When the (11-20) ordered Mg$_{1.5}$Zn$_{1.5}$La surface (space group R3m, rhombohedral) (film 7.5 angstroms in thickness) is calculated with SG4, the density of states N(E) averaged over approximately E$_{F}$ ± 0.2 eV is 0.751 states/eV per atom.